At the DFT (r2SCAN) level, ReSnF<sub>6</sub> (R-3, #148) shows a hole effective mass (harmonic mean over directions) of 2.611 mₑ and a maximum local spin moment of 2.423 μB. At the DFT-PBEsol level, NbRb<sub>2</sub>O<sub>3</sub>F (I4mm, #107) shows a hole effective mass (harmonic mean over directions) of 1.644 mₑ. According to DFT-PBEsol, Sc<sub>2</sub>Se<sub>2</sub>Te (Immm, #71) (-1% (001) biaxial strain) (remark: doubtful: the gap is so narrow that the bands may be inverted) has a hole effective mass (harmonic mean over directions) of 0.203 mₑ. At the TM level, AuLa<sub>2</sub>LiO<sub>2</sub>Te<sub>2</sub> (P-4m2, #115) shows a hole effective mass (harmonic mean over directions) of 0.402 mₑ. According to r²SCAN+rVV10, C<sub>6</sub>H<sub>18</sub>Cr<sub>2</sub>N<sub>12</sub> (R-3, #148) (remark: doubtful: two programs disagree under rVV10) has a hole effective mass (harmonic mean over directions) of 6.448 mₑ. According to SCAN, AlAgGeO<sub>4</sub> (I-4, #82) (-2.4% (001) biaxial strain) has a hole effective mass (harmonic mean over directions) of 3.240 mₑ. According to DFT-PBEsol, ZnMgHg<sub>2</sub>Se<sub>4</sub> (Aem2, #39) (remark: doubtful: the gap is so narrow that the bands may be inverted) has a hole effective mass (harmonic mean over directions) of 0.081 mₑ. At the DFT (LDA) level, AlGaCu<sub>2</sub>O<sub>4</sub> (P-3m1, #164) (+0.8% (0001) biaxial strain) (remark: doubtful) shows a hole effective mass (harmonic mean over directions) of 1.226 mₑ. According to r²SCAN+D4, Zn<sub>2</sub>HgMg<sub>2</sub>Te<sub>5</sub> (I-4m2, #119) has a hole effective mass (harmonic mean over directions) of 0.320 mₑ. At the AM05 level, wolframite-type NbInO<sub>4</sub> (under biaxial strain of +2% in the (001) plane, other dimensions fixed) (remark: doubtful) shows a hole effective mass (harmonic mean over directions) of 2.041 mₑ. At the DFT-PBEsol level, In<sub>2</sub>B<sub>3</sub>N<sub>5</sub> (I-4m2, #119) (pressurized to 8 GPa) (remark: doubtful) shows a hole effective mass (harmonic mean over directions) of 0.429 mₑ. At the rSCAN level, GeSi<sub>5</sub> (C222, #21) shows a hole effective mass (harmonic mean over directions) of 0.208 mₑ. At the DFT-PBEsol level, Be<sub>2</sub>CdMgTe<sub>4</sub> (P3m1, #156) shows a hole effective mass (harmonic mean over directions) of 0.324 mₑ. At the DFT (r2SCAN) level, ZrSrN<sub>2</sub> (I-42d, #122) (pressurized to 4.5 GPa) shows a hole effective mass (harmonic mean over directions) of 1.029 mₑ. According to DFT (r2SCAN), Al4CO4 (Cmc21) (-1% biaxial strain in the (001) plane) (remark: doubtful) has a hole effective mass (harmonic mean over directions) of 5.067 mₑ. According to GFN1-xTB (tight binding), B<sub>5</sub>AlN<sub>4</sub>P<sub>2</sub> (R3, #146) (+0.5% (0001) biaxial strain) has a hole effective mass (harmonic mean over directions) of 0.626 mₑ, an energy relative to the unstrained structure of 0.688 meV/atom and a mean in-plane stress σ<sub>∥</sub> (positive = tensile) of 2.368 GPa. According to DFT-PBEsol, HfLu<sub>2</sub>SrO<sub>6</sub> (R-3, #148) (+1% (0001) biaxial strain) (remark: doubtful) has a hole effective mass (harmonic mean over directions) of 3.227 mₑ. At the DFT (r2SCAN) level, α-V<sub>2</sub>Zn<sub>2</sub>O<sub>7</sub> (C2/c, #15) (pressurized to 4.5 GPa) shows a hole effective mass (harmonic mean over directions) of 2.583 mₑ. According to DFT (LDA), Mg2SnSiAs4 (I-4) (-1% biaxial strain in the (100) plane) has a hole effective mass (harmonic mean over directions) of 0.256 mₑ, an energy relative to the unstrained structure of 1.290 meV/atom and a mean in-plane stress σ<sub>∥</sub> (positive = tensile) of -0.785 GPa. According to DFT-PBEsol, Ga<sub>6</sub>InAs<sub>5</sub>P<sub>2</sub> (Imm2, #44) has a hole effective mass (harmonic mean over directions) of 0.093 mₑ. According to DFT-PBEsol, SnPt<sub>4</sub>Zr<sub>4</sub>GeSi<sub>2</sub> (Pm, #6) (ε_[001] = +1.2%, uniaxial) has a hole effective mass (harmonic mean over directions) of 0.469 mₑ, an energy relative to the unstrained structure of 1.581 meV/atom and a uniaxial tensile stress (negative in compression) of 2.168 GPa. At the DFT-PBEsol level, SnK<sub>2</sub>As<sub>2</sub> (Ibam, #72) (+1.6% [010] uniaxial strain, lateral dimensions fixed) shows a hole effective mass (harmonic mean over directions) of 1.287 mₑ, an energy relative to the unstrained structure of 0.859 meV/atom and a uniaxial tensile stress (negative in compression) of 0.531 GPa. At the DFT (r2SCAN) level, Ge<sub>4</sub>SO<sub>7</sub> (R3, #146) shows a hole effective mass (harmonic mean over directions) of 2.449 mₑ and an optical transition energy (median) of 6.639 eV. According to SCAN+rVV10, ZrAgScSe<sub>4</sub> (Imma, #74) has a hole effective mass (harmonic mean over directions) of 0.302 mₑ. According to DFT (LDA), AlCd<sub>2</sub>LiTe<sub>4</sub> (I-42m, #121) has a hole effective mass (harmonic mean over directions) of 0.290 mₑ. According to DFT-PBEsol, Ca<sub>3</sub>SrPo<sub>4</sub> (Pm-3m, #221) (+0.5% (110) biaxial strain) has a hole effective mass (harmonic mean over directions) of 0.232 mₑ, an optical transition energy (median) of 4.137 eV, an energy relative to the unstrained structure of 0.297 meV/atom and a mean in-plane stress σ<sub>∥</sub> (positive = tensile) of 0.333 GPa. At the DFT (LDA) level, GaAl<sub>3</sub>Se<sub>6</sub> (Cm, #8) shows a hole effective mass (harmonic mean over directions) of 0.518 mₑ. According to BEEF-vdW, Sn3Ge2SiN8 (R3m) has a hole effective mass (harmonic mean over directions) of 0.689 mₑ. According to r²SCAN+D3(BJ), SbAs<sub>5</sub>S<sub>3</sub>Se<sub>6</sub> (Cm, #8) (ε_[100] = -1.5%, uniaxial) has a hole effective mass (harmonic mean over directions) of 0.701 mₑ, an energy relative to the unstrained structure of 2.589 meV/atom and a uniaxial tensile stress (negative in compression) of -1.202 GPa. According to HSEsol, C<sub>7</sub>Cl<sub>5</sub>N (Pc, #7) (remark: doubtful) has a hole effective mass (harmonic mean over directions) of 3.060 mₑ. According to DFT (r2SCAN), Mg<sub>4</sub>KAs<sub>3</sub> (R-3m, #166) (cell parameters taken from KMg<sub>4</sub>Sb<sub>3</sub>) has a hole effective mass (harmonic mean over directions) of 0.293 mₑ. According to DFT-PBEsol, ZrLiCsF<sub>6</sub> (P312, #149) (+3% (0001) biaxial strain) has a hole effective mass (harmonic mean over directions) of 2.802 mₑ, an energy relative to the unstrained structure of 4.640 meV/atom and a mean in-plane stress σ<sub>∥</sub> (positive = tensile) of 1.300 GPa.